crystal & space group & functional & remark & formation energy [eV/atom] \\
\hline
C$_{4}$H$_{15}$B$_{11}$Br$_{6}$Si & P-1 & rVV10 & - & -0.4 \\
MnAg$_{4}$Sn & R3m & BEEF-vdW & doubtful: it includes the strain energy of another functional's geometry & 0.2 \\
beta-Ti$_{3}$Au & Pm-3n & PBEsol & - & -0.4 \\
La$_{3}$Ag$_{2}$NiSn$_{3}$ & P-62m & PBEsol & - & -0.6 \\